S-covered Si(100) at 10.2 S atoms/nm², starting from the clean p(2×2) buckled-dimer surface, simulation cell with a 1.18 nm² cross-section parallel to the surface by rev-vdW-DF2//r²SCAN+rVV10 (remark: a rebuilt layer, which a real surface needn't reach; r2SCAN+rVV10 missed its lab check on level shifts) → change in the vacuum level from the unmodified surface, with potentials aligned deep in the slab 0.74 eV